First-principles data

When triclinic Cr<sub>5</sub>O<sub>10</sub>P<sub>2</sub> (P-1, No. 2) is calculated with r2SCAN+U, the magnetization M is 0.00 μB/atom. When trigonal Bi<sub>2</sub>Pd<sub>6</sub>SbSr<sub>3</sub> (P-3m1, No. 164) is calculated with r²SCAN, the formation energy from the elements is -0.68 eV atom⁻¹. We ran r²SCAN on Sc2Mn2GeSiC (Cm) and found that its average volume per atom is 14.8 Å³ per atom. We ran r²SCAN on Sc4Sb2N (I4/mmm) and found that its Sc-projected spin moment magnitude from a calculation with spin-orbit coupling is 0.17 μ_B and its total spin magnetic moment with spin-orbit coupling is 1.41 μB per formula unit.